First-principles data

[r2SCAN] cubic copper (Cu) in Fm-3m, cubic, brittle cleavage along a (111) sheet of Rh solutes occupying Cu lattice sites, 1 Rh per 4 primitive in-plane unit cells (planar density 4.52 × 10¹⁴ cm⁻²), electrically neutral cell, fracture plane between layers initially 2.06 Å apart: decohesion energy for complete rigid separation = 3.271 J m-2
[r2SCAN] hexagonal aluminum nitride (AlN) in P63mc, hexagonal, cleavage fracture along a (10-10) sheet of H_i defects, B4 structure, planar density of hydrogen atoms 3.24/nm², equivalent to 1 in 2 primitive cells of the plane, zero net cell charge, atomic layers 1.79 Å apart at the cleavage plane, each half ending in Al and N: decohesion energy for complete rigid separation = 5.414 J m-2
[r2SCAN] Al in Fm-3m, cleavage through a sheet of Se on Al sites in the (111) plane, 3.63 Se per nm² or 1 per 4 primitive cells of the plane, neutral cell, cut between atomic planes 2.30 Å apart: unrelaxed E_sep (opening δ = 2.2 Å) = 1.086 J m-2, decohesion energy for complete rigid separation = 1.237 J m-2
[PBEsol] hexagonal cobalt (Co) in P63/mmc, hexagonal, mode I cleavage on (10-10), cleaved between atomic layers spaced 1.42 Å apart: unrelaxed E_sep (opening δ = 1.05 Å) = 3.179 J m-2, unrelaxed E_sep (opening δ = 1.4 Å) = 3.986 J m-2, unrelaxed E_sep (opening δ = 1.9 Å) = 4.738 J m-2, unrelaxed E_sep (opening δ = 2.6 Å) = 5.237 J m-2, unrelaxed E_sep (opening δ = 3.6 Å) = 5.444 J m-2, decohesion energy for complete rigid separation = 5.484 J m-2